Simulation summary

Formula  Symmetry  System  Theory  Remark  Result
trigonal B2CdI8  P-3m1  -  SevenNet-l3i5+D3(BJ) (machine-learned potential)  doubtful: it relaxed to a cell whose proportions differ from the given one's by over 8%; without LO-TO splitting  maximum zone-center phonon frequency (no LO-TO splitting) 623 cm^-1
rhombohedral AlAsInP  R3m  -1% biaxial strain in the (10-10) plane  HSE06@PBE  -  theoretical lowest direct bandgap 1.542 eV
trigonal HfS6TiZr  P3m1  -  PBE+D3(BJ)  -  ρ 4.593 g/cm3; average distance from each atom to its closest neighbor 2.504 Å; cell length a 3.541 Å; unit cell dimension c 16.97 Å; average S-site bond length (3 nearest neighbors) 2.504 Å
monoclinic Ge3Ni2Pt2Si  Pm  +1% uniaxial strain along [001]  r2SCAN  -  average volume per atom 15 Å3/atom